Computed values

CuNb₁₃O₃₃ in C2/m by DFT (r2SCAN) → effective mass of holes in the b direction 1.8 m_0
NiAu₃Bi₈ in R3̄ by r2SCAN+rVV10 → intensity reflection coefficient at 450 nm 67 %, intensity reflection coefficient at 550 nm 70 %, intensity reflection coefficient at 633 nm 69 %, intensity reflection coefficient at 650 nm 69 %